Simulation summary

When the point defect Rh<sub>Mn</sub><sup>0</sup> in ZrMnRh<sub>2</sub> in P4/mmm (32-atom cell) is calculated with PBEsol (remark: not the ground state), the N(E) within ~0.4 eV of E<sub>F</sub> is 0.608 states/eV per atom, the spin polarization P close to the Fermi level is 8.55 % and the net μ<sub>spin</sub> per cell is 31.63 μ_B.
When the point defect V<sub>P</sub><sup>0</sup> (site 1 of 3) in La<sub>2</sub>MnIr<sub>3</sub>P<sub>4</sub> in P-4m2 (30-atom cell, from the pure elements) is calculated with PET-OMat-S (machine-learned potential), the energy of formation is 2.0 eV.
When Ir<sub>3</sub>Ge (101) in I4/mcm (4.4 Å film) is calculated with PBEsol, the surface energy σ is 2.2 J/m².
When Pt<sub>2</sub>CuIn (100) in I4/mmm (4.0 Å film) is calculated with r2SCAN+SOC, the surface energy σ is 1.6 J/m².